First-principles data

formula; space group; case; method; remark; result
Be2Ag4SiGeTe8; Amm2; -; DFT (LDA); doubtful: it includes the strain energy of another functional's geometry; enthalpy of formation 0.0 eV per atom
Sc₂CoCGe; C2/m; -; PBEsol+DMFT; -; "maximum long-time d-shell magnetic moment in the paramagnetic phase 0.088 μ_B; largest instantaneous d-shell magnetic moment 1.447 μ_B; quasiparticle mass enhancement 1.084"
chalcopyrite ZnSnP2; I-42d; -2% biaxial strain in the (001) plane; PET-MAD-S 1.6 (machine-learned potential); -; average volume per atom 22 A^3/atom
K₂MnGeF₆; R-3; biaxially strained by +2% in the (0001) plane; DFT-HSE06; -; calculated bandgap 4.1 eV
ZrNbPd12Sb2; I4/mmm; -0.8% uniaxial strain along [100]; DFT-HSE06; -; calculated bandgap 0.0 eV
inverse Heusler Ti2FeGa; F-43m; -; BLYP; -; "N(E) within ~0.2 eV of E_F 1.617 states/eV per atom; average band velocity magnitude at E_F 1.551 10⁵ m/s"
BaSrPb₂Se₄; P2/m; -; DFT-HSE06; -; "calculated minimum vertical band gap 2.136 eV; hole effective mass (harmonic mean over directions) 0.359 m_e"
TiNi₂Si₆; P-3m1; -; DFT-r2SCAN; -; average volume per atom 14 A^3/atom
CeAs₅; P2₁/m; -; DFT-PBEsol; -; "mass density 6.618 g/cm^3; mean NN distance 2.551 Å; lattice constant a 4.701 Å; lattice parameter b 10.15 Å; c lattice constant 5.804 Å; angle β between the conventional lattice vectors a and c 111.2 °"
CoPt₄Ni₂Cu; P4mm; -; optPBE-vdW; -; "N(E) within ~0.2 eV of E_F 1.186 states/eV per atom; spin polarization P close to the Fermi level -50.48 %; largest local spin magnetic moment μ_spin 1.933 μ_B"
ordered Zr₀.₅Ti₀.₅Te₂; P2/m; +2% [001] uniaxial strain; v2-sregTM; -; calculated bandgap 0.0 eV
Ca₃ZnO₄; Amm2; -; G0W0+BSE; -; "reflectivity R(λ = 589 nm) 10.14 %; n at 589 nm 1.934"